First-principles data

| formula | theory | remark | result |
|---|---|---|---|
| P-3m1 Mg3Sb2(0001) on F-43m AlAs(110) | r2SCAN+rVV10 | - | ideal work of separation 0.91 J/m2; d_min (film–substrate) 2.54 Å; interface dipole barrier -1.13 eV |
| Ga (010) on top of YAlO₃ (001) | r2SCAN+rVV10 | this method failed a lab check: a work of adhesion's change between two substrates | ideal work of separation 1.11 J/m2; work of adhesion Wad (at most 2γ_metal) 1.11 J/m2; Young–Dupré contact angle 99 ° |
| Pd(111) on SrO(001) (rock salt structure) | r2SCAN+rVV10 | - | vertical distance across the interface 2.53 Å |
| MgTe₂ (110) covered by Cu₆Sn₅ (100) | r2SCAN+rVV10 | this method failed a lab check: work of separation | ideal work of separation 1.02 J/m2 |
| MnF₂ (110) with an AlInN₂ (010) [wurtzite (10-10)] overlayer | r2SCAN+rVV10 with HSE06 band edges | - | Ev(AlInN₂) - Ev(MnF₂) 0.58 eV; Ec(AlInN₂) - Ec(MnF₂) -1.72 eV |
| I4/mmm MoSi2(101) on P63/mmc LaSeF(10-10) | r2SCAN+rVV10 | - | d_min (film–substrate) 1.81 Å; interface dipole barrier 1.63 eV |
| largely disordered Lu₃Nb on a-HfO₂, with 7 interfacial O atoms per nm² | r2SCAN with HSE06 band edges | a learned potential made the glass; doubtful | ΦBp 4.737 eV |
| amorphous In0.8Hf0.2O1.6 on GaN | r2SCAN with hybrid band edges | a learned potential made the glass; this method failed a lab check: barrier for electrons | Ec(In₀.₈Hf₀.₂O₁.₆) - Ec(GaN) -1.213 eV |
| Cd (0001) on top of HfC (001) | r2SCAN+rVV10 | - | ideal work of separation 1.55 J/m2; work of adhesion Wad (at most 2γ_metal) 0.92 J/m2; Young–Dupré contact angle 0 °; vertical distance across the interface 2.92 Å |
| P4/nmm LaOBr(001) on P42/nmc HfO2(001) | r2SCAN+rVV10 with HSE06 band edges | - | Ev(LaOBr) - Ev(HfO₂) 1.33 eV; Ec(LaOBr) - Ec(HfO₂) 0.05 eV |
| AlF₃ (011̄2) covered by Ti₅Si₃ (101̄0) | r2SCAN+rVV10 | - | d_min (film–substrate) 1.99 Å; interface dipole barrier -2.08 eV |
| TiB on β-Ga2O3(010) | r2SCAN with HSE06 band edges | this method failed its lab check | ΦBn 0.03 eV; ΦBp 4.15 eV |
| Zn/ZnTe (110) interface | r2SCAN | - | specific interface energy γi 0.67 J/m2 |
| NiAs₂/6H-SiC (0001) interface | r2SCAN with HSE06 band edges | this method failed its lab check | ΦBn 0.92 eV; ΦBp 1.99 eV |
| Mo₃Si/ZnTe (001) interface | r2SCAN with HSE06 band edges | this method failed a lab check: a barrier's change between two contacts on one III–V crystal; this method failed a lab check: a barrier's change between two nitrides or other such compounds on Si or Ge | ΦBn 1.21 eV; ΦBp 0.75 eV |
| TiNb₃O₆ (101̄1) covered by Ti (0001) | r2SCAN+rVV10 | - | d_min (film–substrate) 1.93 Å; interface dipole barrier 0.59 eV |